* Ir4Ni5 in I4/mmm, #139, (1 1 0) face, film thickness 11.0 Å: r2SCAN-L vacuum work function 5.2 eV
* hexagonal chromium disilicide, (0001) face, film thickness 12.6 Å: DFT (PBEsol) vacuum work function 4.3 eV; vs lab value: CrSi2 (P6222): work function = 3.9 eV (approximate mid-value of reported values)
* PdCu3 in I4/mmm, #139, (1 0 0) face, film thickness 5.5 Å: HISS+SOC (remark: doubtful: the k-mesh, or the interpolation on it, may be too coarse) vacuum work function 4.3 eV
* SrIr2SnSb in P4/nmm, #129, (1 0 0) face, film thickness 8.8 Å: hybrid DFT (HSE06) vacuum work function 3.8 eV
* TaRuRhGe, slab cut parallel to the (100) plane, t ≈ 8 Å, outermost Rh atoms replaced with Co: DFT (r2SCAN) vacuum work function 4.6 eV
* CoIn6Bi2 in P-62m, #189, (10-10) face, film thickness 6.9 Å: DFT-LDA vacuum work function 4.5 eV
* FeCoNi3 in R3m, (11-20) surface, 7.4 Å film: DFT (r2SCAN) vacuum work function 4.2 eV
* rhodium(III) oxide (Rh2O3) in Pbcn, #60, (0 1 0) face, film thickness 5.2 Å: DFT (PBEsol) vacuum work function 5.6 eV
* V5Al3 in I4/mmm, (100) surface, 3.7 Å film: DFT (r2SCAN) vacuum work function 4.4 eV
* Cu4Al in I4/m, #87, (1 0 1) face, film thickness 9.2 Å: rev-vdW-DF2 vacuum work function 4.6 eV
* U2Fe2Sn in P4/mbm, #127, (1 0 0) face, film thickness 7.2 Å: DFT-LDA vacuum work function 3.5 eV
* Ru2Co3Ni in P3m1, #156, (11-20) face, film thickness 7.8 Å: DFT (r2SCAN) vacuum work function 4.4 eV